Task: estimate the DFT-r2SCAN result for Cu5Au6Ga in Immm.
Answer: states at the Fermi level 0.30 per eV per atom

Task: estimate the DFT-r2SCAN result for MgNiPt2 in P4/mmm.
Answer: states at the Fermi level 0.51 per eV per atom

Task: estimate the DFT-r2SCAN result for Ho2FeGa8 in P4/mmm.
Answer: states at the Fermi level 0.32 per eV per atom

Q: What does DFT-r2SCAN give for Ti3VIr2 in Pmmm?
A: The states at the Fermi level is 0.63 per eV per atom.

Q: What does DFT-r2SCAN give for Fe2Co5Ge in Pbam?
A: The states at the Fermi level is 0.57 per eV per atom.

Task: estimate the DFT-r2SCAN result for Sc2ZnSi2 in C2/m.
Answer: states at the Fermi level 0.50 per eV per atom

Task: estimate the DFT-r2SCAN result for ScZrAu2 in P4/mmm.
Answer: states at the Fermi level 0.93 per eV per atom

Task: estimate the DFT-r2SCAN result for Pd2CuZn3 in P-3m1.
Answer: states at the Fermi level 0.29 per eV per atom

Q: What does r2SCAN+rVV10 give for K4Tl3Cl8 in C2/m?
A: The states at the Fermi level is 0.50 per eV per atom.

Q: What does DFT-r2SCAN give for Co2Al9 in P2_1/c?
A: The states at the Fermi level is 0.23 per eV per atom.

Q: What does DFT-r2SCAN give for Mg6Cu16Si7-type Hf6Ni16Ge7?
A: The states at the Fermi level is 0.52 per eV per atom.

Q: What does DFT-r2SCAN give for CaMg3Ag4 in P4/mmm?
A: The states at the Fermi level is 0.35 per eV per atom.

Task: estimate the r2SCAN+rVV10 result for Y2PtSb in Amm2.
Answer: states at the Fermi level 0.38 per eV per atom

Task: estimate the DFT-r2SCAN result for LaNi2Au3 in P6/mmm.
Answer: states at the Fermi level 0.30 per eV per atom

Q: What does DFT-r2SCAN give for Mg14CoGa in Amm2?
A: The states at the Fermi level is 0.36 per eV per atom.

Q: What does DFT-r2SCAN give for LaAg10Zn2 in Fmmm?
A: The states at the Fermi level is 0.36 per eV per atom.